Calculated properties

Fe3Pt4PdNi4 in #6, neutral Ni-site vacancy (next to 4 Fe, 2 Ni, 2 Pd and 4 Pt), periodic cell with 24 atoms / r²SCAN / average nearest-neighbor outward relaxation at the defect site: -0.014 Å / largest displacement of a host atom: 0.073 Å
Sr2Au2Al in Fdd2, neutral Al-on-Au antisite, 30-atom cell / r²SCAN / average nearest-neighbor outward relaxation at the defect site: 0.041 Å / largest displacement of a host atom: 0.361 Å
Rb2KCu3As2 in #166, neutral Cu-site vacancy, periodic cell with 32 atoms / r²SCAN / average nearest-neighbor outward relaxation at the defect site: 0.016 Å / largest displacement of a host atom: 0.323 Å
Mg5Y3 in Cmmm, neutral Mg vacancy (site 2 of 3), 32-atom cell / r²SCAN / average nearest-neighbor outward relaxation at the defect site: -0.112 Å / largest displacement of a host atom: 0.196 Å
SnGe5 in #8, neutral Sn antisite on the Ge site (site 10 of 10), periodic cell with 36 atoms / r²SCAN / average nearest-neighbor outward relaxation at the defect site: 0.131 Å / largest displacement of a host atom: 0.149 Å
In4GaAl2As7 in #160, neutral In-site vacancy (site 3 of 4), periodic cell with 42 atoms / r²SCAN / average nearest-neighbor outward relaxation at the defect site: -0.340 Å / largest displacement of a host atom: 0.372 Å
Ti3C2As in #194, neutral Ti-site vacancy (6-fold site), periodic cell with 48 atoms / r²SCAN / average nearest-neighbor outward relaxation at the defect site: 0.098 Å / largest displacement of a host atom: 0.099 Å
MgZr3 in Pmmn, neutral Mg vacancy, 32-atom cell / r²SCAN / average nearest-neighbor outward relaxation at the defect site: -0.016 Å / largest displacement of a host atom: 0.057 Å